Simulation summary

Q: What does ωB97M-V//r2SCAN+rVV10 give for the etch reaction BaF2(s) + H2(g) → BaHF(g) + HF(g) of BaF2 (bulk) [Fm-3m] (remark: only r2SCAN+rVV10 has a lab check's verdict)?
A: The overall reaction energy per atom removed is 6.42 eV.

Task: estimate the ωB97M-V//ωB97X-D3(BJ) result for the gas-phase ligand exchange Ir(acac)(cod) + Al(CH3)3 → Ir(CH3)(cod) + Al(acac)(CH3)2 (acac: acetylacetonate, cod: 1,5-cyclooctadiene) (remark: not checked against measurements).
Answer: ΔrH(298 K) -38.8 kJ mol⁻¹, Gibbs free energy of the products relative to the reactants at 100 °C and 1 bar -44.2 kJ mol⁻¹, Gibbs free energy of the products relative to the reactants at 200 °C and 1 bar -46.6 kJ mol⁻¹, Gibbs free energy of the products relative to the reactants at 300 °C and 1 bar -49.2 kJ mol⁻¹ and Gibbs free energy of the products relative to the reactants at 400 °C and 1 bar -52.0 kJ mol⁻¹